First-principles data

When Al$_4$Mg$_2$Ca$_3$Si$_4$P$_2$ (P-3m1) is calculated with r2SCAN, the total magnetic moment per atom is 0.00 μB/atom.
We ran r2SCAN on CuSc3Zr4N8 (R-3m) and found that its total magnetic moment per atom is 0.00 μB/atom.
We ran HSE06 on orthorhombic perovskite GaLaO$_3$ and found that its total magnetic moment per atom is 0.00 μB/atom.
We ran r2SCAN on IrMnO$_4$ (Cmmm) and found that its total magnetic moment per atom is 0.35 μB/atom.
We ran r2SCAN on Sc$_7$YO$_8$ (Fm-3m) and found that its total magnetic moment per atom is 0.00 μB/atom.
When Hg2CdZnS4 (I-4) is calculated with r2SCAN+rVV10, the total magnetic moment per atom is 0.00 μB/atom.
When InLiSi (P6$_3$mc) is calculated with r2SCAN+rVV10, the total magnetic moment per atom is 0.00 μB/atom.
We ran r2SCAN on MnYC$_2$ (Cmcm) and found that its total magnetic moment per atom is 0.47 μB/atom.
We ran r2SCAN on ZrHf$_2$ScN$_4$ (P4/mmm) and found that its total magnetic moment per atom is 0.00 μB/atom.
When LaMoO3 (Pnma) is calculated with HSE06, the total magnetic moment per atom is 0.00 μB/atom.
We ran r2SCAN+D4 on Ge2Si4As (P-3m1) and found that its total magnetic moment per atom is 0.00 μB/atom.
When Al$_2$MgS$_4$ (R-3m) is calculated with HSE06+D3, the total magnetic moment per atom is 0.00 μB/atom.
When NiCl$_2$O$_6$ (Pa-3) is calculated with r2SCAN+U, the total magnetic moment per atom is 0.00 μB/atom.
When ZnInGeN3 (C2221) is calculated with r2SCAN+rVV10, the total magnetic moment per atom is 0.00 μB/atom.
When ordered Mg$_{0.5}$Zn$_{0.5}$In$_2$GeN$_4$ (Pm) is calculated with r2SCANh, the total magnetic moment per atom is 0.00 μB/atom.
When MnKHTe (Cmcm) is calculated with r2SCAN+rVV10, the total magnetic moment per atom is 0.00 μB/atom.